Mn3W(PO4)6 (R3) by r2SCAN+U shifted to the HSE06 gap → photon energy at which the direct absorption coefficient reaches 1 μm⁻¹ 3.23 eV, calculated E_onset − Eg 0.02 eV, photon energy at which the direct absorption coefficient reaches 10 μm⁻¹ 3.32 eV, absorption coefficient at 589 nm from direct transitions 0.00 per μm, ideal solar cell efficiency for a 0.5 μm thick absorber with direct absorption only 2.6 %
cesium potassium ruthenium oxide (Cs3KRu2O8) (No. 164) by DFT (r2SCAN) → me* (DOS) 17 m0, effective conduction band density of states (300 K) 1.7e+21 cm^-3, spacing of the two lowest conduction bands in the spin channel of the CBM 0.01 eV, hole mass 27 m0, density-of-states mass md* for holes 18 m0, effective density of states at the valence band edge at 300 K 1.9e+21 cm^-3